Computed values

CaIrGaSn in Cmc2<sub>1</sub>
functional: PBEsol
volume: 20.1 Å³ per atom

Co3Ag2Cu2 in R3m
functional: EAM (force field)
volume: 13.4 Å³ per atom

InGa<sub>4</sub>AlN<sub>6</sub> in P3
functional: PET-MAD-S 1.6 (machine-learned potential)
volume: 11.8 Å³ per atom

Ti4CuTe8 in F-43m
functional: SevenNet-l3i5 (machine-learned potential)
volume: 27.1 Å³ per atom

TaNbNi in Fmmm
functional: PET-OMat-S (machine-learned potential)
volume: 15.7 Å³ per atom

AgHg<sub>2</sub>GaSeS<sub>3</sub> in Cm
functional: HSE06
volume: 24.7 Å³ per atom

Ta<sub>11</sub>Nb in Cmmm
functional: r²SCAN
volume: 18.1 Å³ per atom

GdLuNi<sub>4</sub>Al<sub>10</sub> in C2/m
functional: PBEsol
volume: 15.9 Å³ per atom

Mg<sub>4</sub>PtSi<sub>2</sub> in R-3m
functional: PBEsol
volume: 20.0 Å³ per atom

Sc<sub>2</sub>RuPd in P4/mmm
functional: r²SCAN+SOC
volume: 17.0 Å³ per atom

Al4InGaP4As2 in Cm
functional: GFN1-xTB (tight binding)
volume: 22.3 Å³ per atom

Cu<sub>4</sub>C<sub>4</sub>N<sub>4</sub>Se<sub>3</sub>S in Cm
functional: r²SCAN
volume: 18.9 Å³ per atom